reaction Ti(Cp)* + H* → Ti* + CpH* on Al-terminated Al3Ti(110) / optB88-vdW//rev-vdW-DF2 (remark: this method puts whole depositions too far uphill) / reaction energy E_rxn, non-interacting separate adsorbates: 2.10 eV
zinc-blende GaP, Ti in an interstitial position, best-case growth conditions for incorporation, μ_Ti = -1.6 eV with the elemental standard state as zero / r²SCAN with HSE06 band edges (remark: a lower state may be missing; not checked against measurements) / formation energy in the +2 charge state with the Fermi level at the valence band maximum: 1.66 eV / formation energy in the +1 charge state with the Fermi level at the valence band maximum: 2.26 eV / formation energy in the 0 charge state with the Fermi level at the valence band maximum: 4.19 eV / formation energy in the -1 charge state with the Fermi level at the valence band maximum: 6.42 eV / energy of defect formation with the Fermi level at the gap centre: 3.39 eV
SOCl2 adsorbed on bare C54-TiSi2(001), coverage 0.64 per nm², reacted: split into S (on Si and Ti), O (on Si and Ti) and 2 × Cl (on Ti), 1 S-O and 2 S-Cl bonds opened / rev-vdW-DF2 (remark: the thin slab distorts; the surface is metastable, as it has a lower form) / shortest bond length between an O atom of the adsorbate and an Ti atom of the surface: 1.88 Å
Sr2Pb3 (P4/mbm), r²SCAN geometry / r²SCAN with spin–orbit coupling / ρ₀λ product along a (constant mean free path approximation): 27.7 ×10⁻¹⁶ Ω m² / ρ₀λ product along c (constant mean free path approximation): 29.1 ×10⁻¹⁶ Ω m² / ρλ product (constant mean free path, from the direction-averaged conductivity): 28.2 ×10⁻¹⁶ Ω m²
perovskite SrTiO3 with 1 Sr for Ti and 1 O vacancy in 8 formula units, lowest arrangement found, stress-free, space group P1, pseudocubic axes a ≤ b ≤ c, single domain at 0 K and fixed strain / GGA-PBEsol (remark: the same calculation in r2SCAN+rVV10 missed its lab check; the field probably drives it into or near another form; the cell is polar, so this may be a frozen ferroelectric's response; omits the quantum motion that keeps real SrTiO3 non-polar) / dielectric constant along b between fields of ±1 MV/cm: 98.9 / field-induced polarization at 1 MV/cm along the b axis, for the stiffer field polarity: 3.90 μC/cm2 / dielectric energy density at 1 MV/cm applied in the less easily polarised sense of the b axis: 1.86 J/cm³ / change in polarization on applying 1 MV/cm along the softer of the ±b directions: 13.44 μC/cm2 / Wst (1 MV/cm, E ∥ b, softer sense): 10.07 J/cm³
isolated system of one neutral boron atom and one neutral cesium atom, lowest-energy state found, zero impact parameter, as a function of c.m. collision energy / scalar-relativistic r²SCAN (remark: not checked against measurements; the basis may hold a barely bound electron too tightly) / distance of closest approach r0 at E = 1000 eV: 0.4155 Å
NH(a) + O(a) → OH(a) + N(a) on Mo(110) / optB88-vdW//rev-vdW-DF2 (remark: not checked against measurements) / reaction energy E_rxn, non-interacting separate adsorbates: 0.92 eV
gaseous Hf(NEt2)⁺, singlet, cation of: (diethylamido)hafnium / PBE0-D3(BJ)//ωB97X-D3(BJ) / electronic energy of the triplet state with respect to the singlet state: 0.28 eV
substitutional Y_Hf defect at the (110) 180° domain wall of Pca2_1 Hf0.5Zr0.5O2, with the tetragonal pattern reversed and the polar layers in register, cations ordered in planes that alternate along c, charge -1, defect at (0, 0, 0) of the non-polar parent's cell, one defect per 74 Å² of wall, wall moving with oxygen crossing the cation plane / PBEsol on r²SCAN+rVV10 geometries (remark: not checked against measurements; depends on the cell's width) / domain-wall propagation barrier in the absence of the defect, at equal wall area: 0.256 eV
first transition state in the aqueous cleavage of the Si-H bond of Si(GeH3)2(SiH3)-H (a cluster model of SiGe) by water, 3 further explicit waters, in pure water, associative path; at this point: Si-O forms and 2 H transfers / ωB97M-V/SMD//B3LYP-D4 / Wiberg bond order between the central Si and the leaving H: 0.90 / central Si atomic charge (IAO): 0.47 e / net atomic charge of the leaving H from IAO population analysis: -0.15 e / Si-O Wiberg bond order (forming bond): 0.41
gaseous TeCl(OEt), name: chloro(ethoxo)tellurium / binary-encounter-Bethe (BEB) theory on Hartree-Fock orbitals with an ωB97M-V threshold (remark: not checked against measurements) / electron-impact total ionization cross section (TICS) at 10 eV: 0.429 Å² / electron-impact total ionization cross section (TICS) at 12 eV: 0.966 Å² / electron-impact total ionization cross section (TICS) at 15 eV: 2.42 Å² / electron-impact total ionization cross section (TICS) at 20 eV: 5.58 Å² / electron-impact total ionization cross section (TICS) at 30 eV: 10.0 Å² / electron-impact total ionization cross section (TICS) at 50 eV: 13.6 Å²
a-SiCN:H with 39 at.% H (modeled as Si36N22C28H54), one H2O molecule, guest at the saddle point, in the migration bottleneck of one glass model, centred 1.24 Å from the nearest atom before gas insertion, tightest contact H to N 1.76 Å / r²SCAN+rVV10 (remark: the glass is a bond-switching model; for the intact gas, which may also react with the glass) / Bader charge q_mol of the molecule: -0.05 e / greatest distance between bonded atoms of the molecule: 0.980 Å / largest shift in position of a host atom: 1.97 Å / glass deformation energy E_def: 0.82 eV
reaction MoCl(OH)(g) → MoCl(g) + OH(g) / B2GP-PLYP-D3(BJ)//ωB97X-D3(BJ) (remark: not checked against measurements) / bond cleavage energy at 0 K: 4.09 eV
reaction Al(acac)Cl* → AlCl* + acac* on Al-terminated RuAl(100), acac: acetylacetonate / r²SCAN+rVV10//rev-vdW-DF2 (remark: this method puts whole depositions too far uphill) / reaction energy E_rxn, non-interacting separate adsorbates: 2.25 eV
amorphous InGaZnO4 with a low mass density of 4.75 g cm⁻³, In atom (neighbours O at 2.09, 2.09, 2.10 and 2.24 Å; nearest metal Ga at 3.09 Å; 1.73 Å from the defect) at an O vacancy (charge +1; the missing O was bonded to 1 In and 2 Ga; nearest metals In at 1.7 Å, Ga at 1.8 Å, Ga at 2.3 Å, Ga at 3.2 Å and Ga at 3.6 Å) / LAK on r²SCAN geometries (remark: a learned potential made the glass; this form is never the stable one in HSE06) / Ns↑ − Ns↓ in the atom's PAW sphere: 0.055 electrons / spin-up minus spin-down p occupancy of the atom's PAW sphere: 0.045 electrons / d contribution to the atomic spin moment inside the PAW sphere: 0.008 electrons
MnI(CO) → Mn(CO) + I (gas phase) / B2GP-PLYP-D3(BJ)//ωB97X-D3(BJ) (remark: not checked against measurements; spin-contaminated; a ligand is only loosely held, with no true bond) / bond cleavage energy at 0 K: 2.49 eV